Calculated properties

DFT (PBEsol) gives CoRuSi₂ (P4/mmm) an elastic stiffness coefficient c13 of 167.1 GPa, an elastic stiffness coefficient c33 of 443.5 GPa, an elastic stiffness coefficient c44 of 78.22 GPa, a direction-averaged Drude plasma frequency of 4.484 eV, a free-carrier plasma energy in the ab plane of 4.920 eV and an unscreened plasma frequency along c of 3.451 eV.

r2SCAN meta-GGA gives TaMoC2 (P4/mmm) an elastic stiffness coefficient c13 of 145.7 GPa, an elastic stiffness coefficient c33 of 683.2 GPa, an elastic stiffness coefficient c44 of 171.8 GPa, a VRH Poisson's ratio of 0.246, a longitudinal sound velocity v_l (polycrystalline) of 7.300 km/s and a v_t (polycrystal) of 4.235 km/s.

DFT (PBEsol) gives ZrZn2Ga (P4/mmm) an elastic stiffness coefficient c13 of 70.15 GPa, an elastic stiffness coefficient c33 of 189.3 GPa, an elastic stiffness coefficient c44 of 81.44 GPa, a VRH Poisson's ratio of 0.235, a longitudinal sound velocity v_l (polycrystalline) of 5.326 km/s and a v_t (polycrystal) of 3.136 km/s.

PBE+D3(BJ) gives ordered InSe₀.₅S₀.₅ (P6̄m2) an elastic stiffness coefficient c13 of 12.83 GPa, an elastic stiffness coefficient c33 of 37.52 GPa, an elastic stiffness coefficient c44 of 9.15 GPa and a VRH Poisson's ratio of 0.275.

DFT (PBE) predicts that C₂MoSi (P4̄m2) has an elastic stiffness coefficient c13 of 166.4 GPa, an elastic stiffness coefficient c33 of 340.8 GPa, an elastic stiffness coefficient c44 of 67.53 GPa, a VRH Poisson's ratio of 0.352, a longitudinal sound velocity v_l (polycrystalline) of 7.533 km/s and a v_t (polycrystal) of 3.599 km/s.

DFT (PBEsol) predicts that Cs₂I₃Na (P3̄m1) has an elastic stiffness coefficient c13 of 10.18 GPa, an elastic stiffness coefficient c33 of 19.53 GPa and an elastic stiffness coefficient c44 of 9.25 GPa.

vdW-DF-C09 predicts that magnesium phosphide (P3̄m1) has an elastic stiffness coefficient c13 of 33.10 GPa, an elastic stiffness coefficient c33 of 96.54 GPa, an elastic stiffness coefficient c44 of 35.19 GPa, a VRH Poisson's ratio of 0.283, a longitudinal sound velocity v_l (polycrystalline) of 6.801 km/s and a v_t (polycrystal) of 3.738 km/s.

PBE+D3 gives LiAgClBr (P4/mmm) an elastic stiffness coefficient c13 of 27.58 GPa, an elastic stiffness coefficient c33 of 62.89 GPa and an elastic stiffness coefficient c44 of 11.23 GPa.

DFT (PBEsol) gives MgCdZn2S4 (P3m1) an elastic stiffness coefficient c13 of 45.23 GPa, an elastic stiffness coefficient c33 of 119.8 GPa, an elastic stiffness coefficient c44 of 19.50 GPa, a VRH Poisson's ratio of 0.343, a longitudinal sound velocity v_l (polycrystalline) of 5.048 km/s and a v_t (polycrystal) of 2.470 km/s.

r2SCAN meta-GGA predicts that Sn2GeSi5 (P-42m) has an elastic stiffness coefficient c13 of 49.48 GPa, an elastic stiffness coefficient c33 of 129.3 GPa, an elastic stiffness coefficient c44 of 62.59 GPa, a VRH Poisson's ratio of 0.220, a Vickers hardness (empirical model) of 7.827 GPa and a longitudinal sound velocity v_l (polycrystalline) of 6.059 km/s.

PBE+D3(BJ) predicts that GaIn₃SSe₃ (P3m1) has an elastic stiffness coefficient c13 of 12.38 GPa, an elastic stiffness coefficient c33 of 36.95 GPa and an elastic stiffness coefficient c44 of 10.34 GPa.

DFT (PBE) gives GaIr₂Sb (P6̄m2) an elastic stiffness coefficient c13 of 122.9 GPa, an elastic stiffness coefficient c33 of 341.7 GPa and an elastic stiffness coefficient c44 of 94.57 GPa.